[WO₄]2- in aqueous media (four-coordinate tetrahedral, total spin 0) was studied in B3LYP-D4/C-PCM with no outer waters, where its bond length R(W–O_oxo) equals 1.795 Å.